DFT results

Si3Ge (P-4m2) with Bi on 4.17% of the Si sites (1.5×10²¹ cm⁻³), ordered alloy, periodic array of neutral dopants, site beside 2 Si and 2 Ge, at the undoped r2SCAN lattice, site symmetry mm2
functional: r2SCAN
remark: not checked against measurements; another form is close in energy, and other methods may prefer it
mean nearest-neighbor distance of Bi: 2.652 Å
shortest nearest-neighbor distance of Bi: 2.632 Å
longest nearest-neighbor distance of Bi: 2.673 Å
displacement of Bi from the lattice site: 0.01 Å
mean nearest-neighbor distance of the replaced atom in the undoped host: 2.379 Å